With PBEsol, we obtain for Pd migration along the coincidence-lattice interface of Cu(111) with Si-terminated 3C-SiC(111) (matched at 13:9 surface cells, rotated by 13.9°, SiC strained by -1.4% and -1.4%) (remark: the same calculation in r2SCAN missed its lab check; an idealized interface) an Em of the substitutional Pd–Cu vacancy pair along [-101] of 0.93 eV and an Em of the substitutional Pd–Cu vacancy pair along [1-21] of 0.93 eV.
With rev-vdW-DF2, we obtain for an ordered monolayer of the thiol C6H5F9S (R-SH → RS* + ½ H2, R = 1H,1H,2H,2H-perfluorohexyl) on bare NiAl(110) (2.47 molecules per nm², 2 per cell) a total number of gauche linkages in the tails of 0 per cell, an average number of bonds formed with the substrate of 2.5 per molecule, an average S–Ni bond length (molecule–surface) of 2.32 Å and an average S–Al bond length (molecule–surface) of 2.38 Å.
Calculations on CH3CH2OH* → CH3CH2O* + H* on acac-precovered Mo(110) (2.3 acac/nm²) (1.75 nm² cell, acac: acetylacetonate) with harmonic transition-state theory on RPBE//rev-vdW-DF2 (remark: the layer has a lower arrangement that the search missed; the barrier may be too high, as the path starts above the reactants' lowest state; any barrier to entering the layer is left out) yield a log₁₀ of the reaction probability per gas-surface collision at 300 °C, without blocking by the layer of -11.1.
Calculations on an O atom (of a hydroxyl; neighbours Zn at 2.04 Å (which has 4 O), Zn at 2.12 Å (4 O), In at 2.36 Å (5 O); H at 0.974 Å; 0.97 Å from the defect) at interstitial H (charge -1; as a hydroxyl; nearest metals Zn at 2.3 Å, Zn at 2.5 Å, In at 2.8 Å, Zn at 3.3 Å and In at 3.3 Å) in amorphous ternary oxide containing indium and zinc in a mole ratio of 1 to 1 with HSE06 ΔSCF on r2SCAN geometries (remark: a learned potential made the glass; it may ionize in a larger cell; metals trap two of the electrons, and in HSE06 such forms are almost never as stable as charge +1; without the cell's charged background, about 0.2 eV higher per unit of positive charge) yield a ΔEB(O 1s) with respect to the pristine-film O average of 1.47 eV.
With r2SCAN+rVV10, we obtain for Mn4 cluster adsorbed on clean TiC(100) (lowest flat-lying form) a closest Mn···Mn contact within the cluster of 2.55 Å, a minimum distance to surface C atoms of 1.96 Å, a net Bader charge of the cluster of 1.17 e, a cluster-projected net spin moment, Hirshfeld scheme of 1.2 μ_B and an energy to detach the cluster from the support with its shape held frozen (positive if bound) of 7.74 eV.
With DD-PBE0 on HSE06 geometries, we obtain for N on P's site next to O on P's site in zinc-blende InP [F-43m] (charge 0, spin 1/2, about Cs symmetry, nucleus: In with 4 P at 2.56 Å, 4.25 Å from the atom with the most spin, mean of 2 alike) a N↑ − N↓ in the atom's Voronoi cell of 0.014 electrons.
With HSE06-D3(BJ)//r2SCAN+rVV10 with a ωB97M-V cluster correction, we obtain for the reaction O-Sn(iPr)(NMe2)2* + H2O → O-Sn(iPr)(NMe2)(OH)* + HNMe2 (co-reactant's ligand exchange; following O-H* + Sn(iPr)(NMe2)3 → O-Sn(iPr)(NMe2)2* + HNMe2; the grafted Sn is bonded to one O of the surface) on low-cristobalite SiO2(101) carrying 4.9 single (Q³) SiOH groups per 100 Å² (1.63 nm² cell) (remark: r2SCAN+rVV10 missed its lab check on barriers) an energy barrier relative to the adsorbed reactants of 0.23 eV, a TS energy relative to isolated reactants of -0.43 eV, a ΔE‡_rev (adsorbed products → TS) of 0.27 eV and a maximum rise in energy from any state to a later one on the full reaction and desorption profile of 0.58 eV.
With HSE06, we obtain for V_Si near the pseudomorphic Ge/Si(001) interface (4.8 Å into the Si from interface 1, at a site bonded to 4 Si) (remark: one site in one model; one charge is only metastable; this method missed its lab check) a thermodynamic transition level ε(0/-1) relative to the Ge valence band maximum of -0.20 eV, a distance of the (0/-1) trap level below EC of Ge of 0.65 eV, a thermodynamic transition level ε(0/-1) relative to the Si valence band maximum of 0.76 eV, a distance of the (0/-1) trap level below EC of Si of 0.37 eV, a thermodynamic transition level ε(-1/-2) relative to the Ge valence band maximum of -0.10 eV and a distance of the (-1/-2) trap level below EC of Ge of 0.55 eV.
With r2SCAN+rVV10, we obtain for the reaction Ca* + F* + C2H6(g) → Ca(C2H5)* + HF(g) at a top Ca atom (originally bonded to 7 F) on CaF2 (111) (1.52 nm² cell) (remark: not checked against measurements) a ΔE_uptake of the ligand of 3.34 eV.
With r2SCAN molecular dynamics, we obtain for one impact of a neutral 25 eV Ar atom on Si(100)-(2×1) bearing one H on each dimer atom, 3.4 per nm² of these then exchanged for F (incident along the normal, on a line that passes 1.44 Å from F 1.5 Å above the top and 1.75 Å from Si at the top, slab at 0 K, depths below the host's highest atom, negative above it) (remark: one trajectory, not a mean) an E_kin,proj(t = 39 fs) of 15.30 eV, an E_kin,proj(t = 46.4 fs) of 11.68 eV, an E_kin,proj(t = 79.4 fs) of 5.61 eV, an E_kin,proj(t = 143.9 fs) of 3.06 eV, an E_kin,proj(t = 190.4 fs) of 4.03 eV and an E_kin,proj(t = 244.4 fs) of 4.42 eV.
Calculations on a vacancy–nitrogen defect pair (V_Al–N_i) in Al3Ta [I4/mmm] (vacancy on the 2b Al site, D022 structure) with r²SCAN (remark: not checked against measurements) yield an E_f − E_f,min for N sites, Al-rich limit bounded by zero native defect formation energy of 2.39 eV, an E_f − E_f,min for N sites, Ta-rich limit bounded by zero native defect formation energy of 0.17 eV and a formation energy relative to the most stable N site, at the midpoint of the chemical potential range of 0.75 eV.
With collision-limit rate theory on PBE0-D3(BJ)//ωB97X-D3(BJ), we obtain for the gas-phase reaction Al(CH3O)2Cl + CH3OH → Al(CH3O)3 + HCl (remark: the same calculation in ωB97M-V missed its lab check on rates; no saddle was found, and the real rate may be far lower) a log10 rate constant (upper bound, cm3 molecule-1 s-1, 100 °C, high-P limit) of -14.6, a log10 rate constant (upper bound, cm3 molecule-1 s-1, 200 °C, high-P limit) of -13.7, a log10 rate constant (upper bound, cm3 molecule-1 s-1, 300 °C, high-P limit) of -13.2 and a log10 rate constant (upper bound, cm3 molecule-1 s-1, 400 °C, high-P limit) of -12.7.
Calculations on the aqueous cleavage of the Si-O bond of Si(OH)3-OAl(OH)3⁻ (a cluster model of a silicate of Al) by water (helped by H3PO4) (3 further explicit waters, etchant at 1 mol/L, an alternative to the lowest path found, associative path) with LC-ωPBE-D3(BJ)/SMD//B3LYP-D4 (remark: this method missed its lab check; the metal has fewer neighbors than in many solids, so may react far more easily than its film; the metal may hold too few waters; forms with a further bridge, which can be much lower, were left out) yield a Gibbs free energy barrier at 25 °C (largest rise from the reactants or any preceding minimum) of 72.2 kJ mol⁻¹.
Calculations on zinc blende ZnO doped with Ce on 2.08% of cation sites, charge-compensated by cation vacancies on 2.08% of cation sites (stress-free, one quasi-random Zn46CeO48 cell) with r2SCAN+rVV10 (remark: not checked against measurements) yield a ΔE relative to wurtzite of 17.0 meV per formula unit.
Calculations on an In atom (bonded to 5 O; to 6 O without the defect; 2.62 Å from the defect) at two interstitial H from a split H2 (charge 0; as one H on metal and a hydroxyl; the metals nearest to either H are Zn at 1.6 Å, Zn at 2.5 Å, In at 2.6 Å, In at 2.6 Å and In at 2.8 Å) in amorphous In-Ga-Zn oxide (In:Ga:Zn = 1:1:2) with LAK on r2SCAN geometries (remark: such values missed their lab check, which had only other elements; a learned potential made the glass) yield a quadrupole coupling constant C_Q of ¹¹⁵In of -175 MHz.
With r²SCAN, we obtain for H_i in a-In-Zn-O (In:Zn = 5:1) (charge 0, with H bonded to Zn at 1.75 Å, In at 2.20 Å, and 2.38 Å from the nearest O) (remark: a learned potential made the glass) a QTAIM charge of H of -0.26 e.
With r²SCAN, we obtain for interstitial H near the interface of SiO2 on relaxed Si0.25Ge0.75(001) (0.6 Å into the Si0.25Ge0.75 from interface 2, bonded to 2 Si at charge +1, bonded to 1 Si at charge -1) (remark: one site in one model; a metastable level in HSE06; its rebonding leaves an atom further out short of a bond; the same calculation in HSE06 missed its lab check) an Et − Ev (+1/0), Si0.25Ge0.75 of 0.34 eV.
With r²SCAN, we obtain for a Ga atom (bonded to 4 O; 3.63 Å from the defect) at interstitial H (charge +1; as a hydroxyl; nearest metals Zn at 2.4 Å, Zn at 2.4 Å, In at 2.7 Å, In at 2.9 Å and Ga at 3.0 Å) in amorphous In-Ga-Zn oxide (In:Ga:Zn = 3:1:1) (remark: not checked against measurements; a learned potential made the glass; without the cell's charged background, about 0.2 eV higher per unit of positive charge; with the core hole its sign may differ) an initial-state Ga 1s core-level binding energy shift relative to the Ga average in the defect-free film of 0.22 eV and a Ga 1s binding energy shift without final-state effects, relative to the same atom in the absence of the defect of 0.04 eV.
With ωB97M-V/SMD//B3LYP-D4, we obtain for the cleavage of the Si–O bond in the Ga silicate model cluster SiF3-OGa(OH)2(H2O) by aqueous HF (3 further explicit waters, etchant at 1 mol/L, associative path) (remark: this method missed its lab check; includes the metal's uptake of water; the metal may hold too few waters; forms with a further bridge, which can be much lower, were left out) a ΔE(IM3, adduct) relative to separated reactants of -115.1 kJ mol⁻¹, a TS4 electronic energy for the H-transfer step referenced to the reactants at infinite separation of -108.6 kJ mol⁻¹, an electronic energy of the fourth intermediate (an adduct) with respect to the isolated reactants of -111.1 kJ mol⁻¹, a TS5 electronic energy for the Si–O scission step referenced to the reactants at infinite separation of -82.0 kJ mol⁻¹ and an electronic energy ΔE of the product complex referenced to the free reactants of -95.4 kJ mol⁻¹.
Calculations on gaseous Co(O)H2 (name: dihydridooxocobalt) with binary-encounter-Bethe (BEB) theory on Hartree-Fock orbitals with an ωB97M-V threshold (remark: not checked against measurements; a species has a lower, rearranged form) yield a total electron-impact ionization cross section at 10 eV of 0.00528 Å² and a total electron-impact ionization cross section at 12 eV of 0.127 Å².
With r2SCAN+rVV10, we obtain for one Y atom on free-standing monolayer 1H-MoSe2 with a vacancy of one Mo and three of its Se neighbours (cut from the upper face) (where it lands from above) (remark: this method missed its lab check) a height above the mid-plane of the sheet of 0.70 Å.
Calculations on the reaction AlH2(N(CH3)3)* → AlH2* + N(CH3)3* on Pt(111) with optB88-vdW//rev-vdW-DF2 (remark: this method puts whole depositions too far uphill; a pose with a barely broken bond is lower; a bond is so stretched that an adsorbate may be little more than its pieces) yield a ΔEr (each adsorbed species calculated separately) of -2.87 eV.
Calculations on GaN (space group P63mc) doped with 1.2×10²¹ cm⁻³ Sn (2.78% of the N sublattice) (periodic array of neutral dopants, at the undoped r2SCAN lattice, no spin-orbit coupling) with r²SCAN (remark: not checked against measurements) yield a theoretical ⟨EIB⟩ − EV of the lowest minority-spin gap impurity band of 1.33 eV, a theoretical E_min(IB, minority spin) − E_VBM for the lowest in-gap impurity band of 1.27 eV, a theoretical E_top − E_VBM of the lowest minority-spin in-gap impurity band of 1.35 eV, an electron filling of the lowest-energy minority-spin impurity band in the bandgap of 100 %, a Sn site-projected fraction of the lowest minority-channel impurity band in the gap of 34 % and a fraction of the lowest minority-spin in-gap impurity band localized on the neighbors of Sn of 23 %.
Calculations on a hydrogen–oxygen defect pair (H_i–O_P) in zinc-blende GaP [F-43m] (charge +1, spin 1/2, about Cs symmetry, nucleus: Ga with 4 P at 2.36 Å, 3.74 Å from the atom with the most spin) with HSE06 (remark: this charge is never the stable one) yield a N↑ − N↓ in the atom's Voronoi cell of 0.019 electrons, a l = 0 projected spin population in the atom's PAW sphere of 0.005 electrons, an integrated p spin density inside the atomic PAW sphere of 0.009 electrons and an atomic d spin population ρd (PAW sphere) of 0.004 electrons.